Calculated properties

crystal, symmetry, theory, result
KSeO₂F (potassium fluoroselenite), P2₁/m, r2SCAN shifted to the HSE06 gap, principal refractive index at 589 nm (axis inclined 55° to c) 1.56; refractive index n at 35° from [100] (λ = 589 nm) 1.67; nb(589 nm) 1.74
Sr3ZnON2, P4/mmm, r2SCAN shifted to the HSE06 gap, ordinary refractive index at 589 nm 2.22; c-axis refractive index at 589 nm 2.95
Sr6P2NCl3, C2/m, r2SCAN+rVV10 shifted to the HSE06 gap, refractive index n for 589 nm light polarised normal to (001) 2.34; nb(589 nm) 2.43; a-axis refractive index at 589 nm 2.43
Rb2CoAuO4, Amm2, r2SCAN+U shifted to the HSE06 gap, a-axis refractive index at 589 nm 2.13; nb(589 nm) 1.60; c-axis refractive index at 589 nm 1.90
C₁₆H₁₄CuO₆, P2₁/c, r2SCAN+rVV10 shifted to the HSE06 gap, nb(589 nm) 1.67; principal refractive index at 589 nm (axis inclined 26° to c) 1.69; refractive index n at 37° from [100] (λ = 589 nm) 1.84
GaGeSe₃, P3̄1m, r2SCAN+rVV10 shifted to the HSE06 gap, ordinary refractive index at 589 nm 3.89; c-axis refractive index at 589 nm 3.12
Cl₃FRb₄, Cmmm, r2SCAN+rVV10 shifted to the HSE06 gap, a-axis refractive index at 589 nm 1.55; nb(589 nm) 1.54; c-axis refractive index at 589 nm 1.54
C8H24Cl4N2Pd, P42/mnm, r2SCAN+rVV10 shifted to the HSE06 gap, ordinary refractive index at 589 nm 1.63; c-axis refractive index at 589 nm 1.69